Calculated properties

Within HSE06, a P-on-S substitution (P$_\text{S}$) (site 2 of 3) in trigonal TiMn$_{2}$S$_{6}$ (titanium manganese sulfide) (space group #164) (substituted fraction x = 1/24) is found to have a net spin moment of the cell of 23.02 μB and a largest spin moment on one atom of 3.549 μB.

A Cd-on-Cu substitution (Cd$_\text{Cu}$) in delafossite YCuO$_{2}$ (space group #166) (substituted fraction x = 1/7) was studied in LDA, where its theoretical widest gap near the Fermi level equals 1.398 eV and its theoretical gap between filled and empty levels equals 0.000 eV. As measured, undoped YCuO2 (phase not stated) has an optical gap of 3.5 eV.

Within r²SCAN, neutral N at an interstitial site (N$_\text{i}$) in tetragonal ZrRuAu$_{2}$ intermetallic (space group #123) (32-atom supercell) is found to have a density of states within about 0.4 eV of the Fermi level of 0.309 states/eV per atom.

Within HSE06+D3(BJ), a sheet of orthorhombic AgPbI$_{3}$ (silver lead iodide) (space group #36) (2-layer slab) is found to have a theoretical smallest direct gap of 3.169 eV.

monoclinic GaAl$_{4}$NAs$_{4}$ (space group #8) was studied in r²SCAN, where its lattice constant a equals 12.71 Å, its lattice constant b equals 3.828 Å, its lattice constant c equals 9.398 Å and its β of the conventional cell equals 120.3 °.

A K-on-Sr substitution (K$_\text{Sr}$) (site 3 of 3) in orthorhombic Sr$_{3}$CaFe$_{4}$O$_{12}$ (strontium calcium iron oxide) (space group #38) (substituted fraction x = 1/6) was studied in r²SCAN (remark: doubtful), where its net spin moment of the cell equals 30.06 μB.

Within BEEF-vdW, a Nb-on-vanadium substitution (Nb$_\text{V}$) (next to 4 Ti and 4 V) in cubic TiV$_{2}$Ir intermetallic (space group #216) (substituted fraction x = 1/16) (remark: doubtful: it includes the strain energy of another functional's geometry) is found to have a substitution energy of 0.20 eV.

La5Ag4Al (space group P4/mmm) was studied in r²SCAN, where its density of states within about 0.4 eV of the Fermi level equals 0.926 states/eV per atom.

A neutral N vacancy in LaRuNAs (space group P4/nmm) (32-atom cell, from the pure elements) was studied in PBEsol, where its defect formation energy equals 1.21 eV.

Within PET-MAD-S 1.6 (machine-learned potential), a neutral Pb-on-Ca antisite (Pb$_\text{Ca}$) in monoclinic Sr$_{2}$CaPbS$_{4}$ (strontium calcium lead sulfide) (space group #10) (supercell size: 32 atoms, reference: pure elements) is found to have a defect formation energy of 3.53 eV.

Within PET-MAD-S 1.6 (machine-learned potential), a neutral Te vacancy (3-fold site) in Nb2Te3 (space group P21/m) (30-atom cell, Te-rich) is found to have a defect formation energy of 2.79 eV.

The (100) surface plane of InGaAl2P4 (space group I-42m, #121) (13.9 Å film) was studied in optB88-vdW (remark: doubtful: it includes the strain energy of another functional's geometry), where its surface energy equals 1.21 J/m2.

Within SevenNet-0 (machine-learned potential), Sr2HfSnO6 (space group I4/m) is found to have a volume of 13.8 Å³/atom.

Within PBEsol, P substituting for S (site 3 of 3) in Zn6S5Te (space group R3) (1 in 20) is found to have a substitution energy of 2.17 eV.

orthorhombic Pb$_{3}$CdS$_{4}$ (lead cadmium sulfide) (space group #44) was studied in r2SCAN+rVV10, where its energy of formation equals -0.68 eV/atom.

Sc3Mn2CuPb3 (space group Amm2) was studied in PET-OMat-S (machine-learned potential), where its elastic Debye temperature equals 223.6 K.